- the gas-phase ligand exchange Al(CH3CH(CH3)O)(CH3)2 + GeH4 → AlH(CH3)2 + GeH3OCH(CH3)2: transition-state theory with Eckart tunneling on ωB97M-V//ωB97X-D3(BJ) (remark: not checked against measurements; in ωB97M-V at 300 °C it's limited by the products' separation, so only an upper bound) log10 of the rate constant in cm³ molecule⁻¹ s⁻¹ (100 °C, high-pressure limit) -25.4, log10 of the rate constant in cm³ molecule⁻¹ s⁻¹ (200 °C, high-pressure limit) -21.7, log10 of the rate constant in cm³ molecule⁻¹ s⁻¹ (300 °C, high-pressure limit) -19.5, log10 of the rate constant in cm³ molecule⁻¹ s⁻¹ (400 °C, high-pressure limit) -18.4